DFT results

[r2SCAN] trigonal N1 Ta2 (space group P-31m), interstitial Cl (Cl_{i}) diffusion, at rest Cl takes a site of N and pushes that atom out, at the highest saddle for diffusion within the (001) plane, Cl next to 6 Ta and 4 N: Bader charge of Cl = -1.01 e, Bader volume of Cl = 14.2 Å³
[PBEsol on HSE06 geometries] InGaZnO4 (space group P2/m), Al on Zn's site next to a vacancy of Zn, Ga and Zn ordered in rows, charge 0, spin 1/2, about C1 symmetry, nucleus: O with 3 In at 2.10 Å, 3.1 Å from the atom with the most spin (remark: this charge is never the stable one): isotropic ¹⁷O hyperfine coupling a = -10.3 MHz, axial ¹⁷O hyperfine coupling b (A∥ = a + 2b) = -17.8 MHz, quadrupole coupling eQVzz/h of ¹⁷O = 1.90 MHz, net spin on the atom (in its Voronoi cell) = 0.118 electrons
[r2SCAN+rVV10] vacuum-separated HfO2 (010) slab containing 6 cation planes and constructed from the non-centrosymmetric orthorhombic structure (space group Pca2_1), c-axis polarization, substitution of 2 F for one O on both sides of the slab (2 per side, cell area 26 Å²) (remark: not checked against measurements): mean cation Bader charge in cation layer 1 (counted from the surface, mean of both faces) = 2.75 e, mean cation Bader charge in cation layer 2 (counted from the surface, mean of both faces) = 2.67 e, mean cation Bader charge in cation layer 3 (counted from the surface, mean of both faces) = 2.66 e
[r2SCAN] cubic Ce1 O2 (space group Fm-3m), cubic fluorite phase, [111] tensile loading, zero lateral and shear stresses: true tensile stress (at 1% tensile strain) = 1.46 GPa, true tensile stress (at 2.5% tensile strain) = 3.49 GPa, true tensile stress (at 5% tensile strain) = 6.40 GPa, true tensile stress (at 7.5% tensile strain) = 8.62 GPa, true tensile stress (at 10% tensile strain) = 10.2 GPa, true tensile stress (at 12.5% tensile strain) = 11.1 GPa
[HSE06-D3(BJ)//r2SCAN+rVV10 with a ωB97M-V cluster correction] Si0.5Ge0.5(100) 2×1 with a single Cl bonded to each dimer atom, etch step (*Si)SiCl3 + HCl(g) → *SiH + SiCl4(g) (HCl breaking the last Si-Si back bond; once the site has reacted with 2 HCl), surface area of 1.22 nm² per cell (remark: r2SCAN+rVV10 missed its lab check on barriers; a higher saddle may lie on the way; a lower path may exist; includes the strain of a crowded layer; one random arrangement of the alloy): activation barrier (from the adsorbed state) = 2.18 eV, transition-state energy (relative to the separated reactants) = 2.01 eV, reverse barrier (from the adsorbed products) = 3.95 eV, overall barrier (largest rise from any state to a later one, desorption included) = 2.18 eV
[a collision-limit estimate on CCSD(T)//PBE0-D3(BJ)] the gas-phase reaction Mg(dmp)2 → Mg(dmp) + dmp, dmp: 3-dimethylaminopropyl (remark: not checked against measurements): log10 of an upper bound on the high-pressure rate constant in s⁻¹ (200 °C) = -14.9, log10 of an upper bound on the high-pressure rate constant in s⁻¹ (300 °C) = -8.5, log10 of an upper bound on the high-pressure rate constant in s⁻¹ (400 °C) = -4.0
[CCSD(T)//ωB97X-D3(BJ)] gas-phase ion-pair formation e⁻ + BMe2(NMe3) → BMe2⁻ + NMe3⁺ + e⁻ (remark: not checked against measurements): thermochemical threshold energy at 0 K = 8.78 eV
[HSE06 ΔSCF on r2SCAN+rVV10 geometries] hydroxylated α-Al2O3(0001) (15.3 bridging OH/nm²), C atom (in C13H17HfO; bonded to 3 C and Hf) of the adsorbed product of the step O-H* + Hf(MeCp)2Me(OMe) → O-Hf(MeCp)2(OMe)* + CH4, θ = 0.73 nm⁻² (remark: not checked against measurements; the product may have lower forms): core-level C 1s binding-energy shift (relative to C bonded to 3 C and Hf in gaseous Hf(MeCp)2Me(OMe)) = -1.43 eV
[r2SCAN ΔSCF on r2SCAN+rVV10 geometries] clean Rh(111), N atom (in H3NSi3; bonded to 3 Si, and to Rh of the surface) of reacted trisilylamine (split into H3NSi3 (on Rh) and 6 × H (on Rh)), θ = 1.01 nm⁻² (remark: not checked against measurements; other products may be lower): core-level N 1s binding-energy shift (relative to N bonded to 3 Si in gaseous SiH3(NSi2H6), after adding the adsorbate-free surface's work function) = -1.70 eV, initial-state part of the N 1s shift (relative to N bonded to 3 Si in gaseous SiH3(NSi2H6), after adding the adsorbate-free surface's work function) = 1.55 eV, final-state (screening) part of the N 1s shift (relative to N bonded to 3 Si in gaseous SiH3(NSi2H6), after adding the adsorbate-free surface's work function) = -3.25 eV
[rev-vdW-DF2] 6-atom Ru nucleus on a substrate-free MoS2 monolayer with one S vacancy for every 16 top S sites, lowest-lying isomer found, unreacted with the support (remark: the same calculation in r2SCAN+rVV10 missed its lab check; each separated part has a vacancy of its own; rests on an intact structure that is metastable against reacting with the surface): energy to split into adsorbed clusters of 4 and 2 atoms = 1.26 eV
[ωB97M-V//ωB97X-D3(BJ)] gaseous CrS3, name: chromium trisulfide (remark: not checked against measurements; spin-contaminated): vertical ionization energy = 9.30 eV, adiabatic electron affinity = 3.66 eV
[ωB97M-V//ωB97X-D3(BJ)] gas-phase dissociation Mo(CO)2(CNMe)⁺ → Mo(CO)2⁺ + CNMe, CNMe: methyl isocyanide (remark: not checked against measurements; unsure, as CCSD(T) disagrees; a ground state's spin is unsure): dissociation energy at 0 K = 2.35 eV
[BEEF-vdW on rescaled rev-vdW-DF2 geometries] Ag_Al in Al3Ti(110) (Al termination, depth 4.0 Å) (remark: the same calculation in rev-vdW-DF2 missed its lab check on pure metals): substitution energy (Ag taken from solid Ag, Al returned to solid Al) = 1.58 eV
[r2SCAN] Ru on an Al site at the Σ9 (221)[1-10] symmetric tilt grain boundary of CsCl-structured RuAl, substituting on the most open Al site, one antisite atom per 0.80 nm² (remark: not checked against measurements): segregation energy from a substitutional site in bulk RuAl (negative if bound) = -0.17 eV
[PBE0-D3(BJ)//ωB97X-D3(BJ)] gaseous SnEtCl2, name: dichloro(ethyl)tin (remark: not checked against measurements): vertical ionization energy = 8.49 eV, adiabatic ionization energy = 7.66 eV, vertical electron affinity = 2.32 eV, adiabatic electron affinity = 2.94 eV, anion vertical detachment energy = 3.30 eV
[PBEsol ΔSCF on r2SCAN+rVV10 geometries] pristine AlN(10-10), surface N atom (bonded to 3 Al, and to Si of the adsorbate; 0.2 Å above the adsorbate-free surface's top heavy atom) beside reacted SiMe4 (split into C3H9Si (on Al and N) and CH3 (on Al)), θ = 1.08 nm⁻² (remark: its lab check passed, but had no case like this; other products may be lower): core-level N 1s binding energy (from the vacuum level of the adsorbate-free surface, calibrated to one measured line) = 402.11 eV, core-level N 1s binding-energy shift (relative to the substrate's own line) = 0.76 eV
[ωB97M-V/SMD//B3LYP-D4 with no outer waters] aqueous conversion of [LaCl(H2O)7]²⁺ (square antiprismatic, singlet) to [LaCl(H2O)6]²⁺ (capped octahedral, singlet), liquid water as the balancing species (remark: not checked against measurements): standard Gibbs energy change at 25 °C = 8.4 kJ/mol
[r2SCAN+rVV10] bare W(110), reaction [C5H4N]* + Ru(tmm)(CO)3 → [C5H4N]Ru(tmm)(CO)2* + CO (Ru(tmm)(CO)3 = tricarbonyl(trimethylenemethane)ruthenium) at a full inhibitor layer of pyridine (bound by pyridine → C5H4N* + ½ H2; 4.7 per nm²), 1.48 nm² cell (remark: not checked against measurements; from a constrained structure, not a true saddle; other bonds change too): transition-state energy (relative to the separated reactants) = 2.52 eV, activation barrier (from the adsorbed state) = 3.02 eV
[LAK on r2SCAN geometries] amorphous In-Ga-Zn oxide (In:Ga:Zn = 1:1:2), O atom (bonded to 2 Ga and 1 Zn; 4.00 Å from the defect) at an O vacancy (charge +2; the missing O was bonded to 2 In and 2 Zn; nearest metals Zn at 1.7 Å, In at 2.6 Å, Ga at 3.0 Å, Zn at 3.1 Å and Zn at 3.2 Å) (remark: such values missed their lab check; a learned potential made the glass; includes a lasting rearrangement of the glass): quadrupole coupling C_Q of ¹⁷O = 5.23 MHz
[HSE06 on r2SCAN geometries] amorphous In-Ga-Zn oxide (In:Ga:Zn = 3:1:1), H atom (neighbours Ga at 1.59 Å (which has 3 O), In at 2.15 Å (5 O); nearest O at 2.57 and 2.73 Å) at an O vacancy holding one H (charge -1; as H on metal; the missing O was bonded to 2 In and 1 Ga; nearest metals Ga at 1.9 Å, In at 2.2 Å, In at 2.5 Å, In at 3.5 Å and In at 3.7 Å) (remark: such values missed their lab check, which had only other elements; a learned potential made the glass; it may ionize in a larger cell; metals trap two of the electrons, and in HSE06 such forms are almost never as stable as charge +1): quadrupole coupling C_Q of ²H = 0.083 MHz, field-gradient asymmetry η = 0.08
[ωB97M-V//ωB97X-D3(BJ)] gaseous HfO(OH), name: hydroxooxohafnium: Hf 6s share of the orbital emptied by vertical ionization = 67 %, Hf 5d share of the orbital emptied by vertical ionization = 20 %, share of the orbital emptied by vertical ionization that lies outside the free atoms' occupied shells = 10 %, root-mean-square radius of the orbital emptied by vertical ionization = 1.8 Å
[r2SCAN+rVV10] Au_4 on bare β-Mo2N-type tetragonal W2N(001), lowest-lying isomer found, unreacted with the support (remark: this method missed its lab check; the slab's magnetism may be an artefact; the surface is metastable, as it has a lower form): binding energy per atom against isolated adatoms (positive if bound) = -0.04 eV, energy to detach one atom as an isolated adatom = 0.33 eV, energy per atom relative to the bulk metal = -0.36 eV, binding energy per atom against free atoms (positive if bound) = 4.18 eV, energy to split into adsorbed clusters of 2 and 2 atoms = 1.90 eV
[r2SCAN+rVV10] Hf-doped wurtzite AlN with Hf on 6.25% of cation sites and charge-compensating vacancies on 2.08% of cation sites, (0001) film, -3% biaxial strain, one Al44Hf3N48 SQS, single-domain (remark: this method missed its lab check): piezoelectric constant d33,f of a clamped film (along its normal) = 2.65 pm/V
[ωB97X-D3(BJ)] gaseous nOctSH, name: 1-octanethiol: zero-point energy = 6.752 eV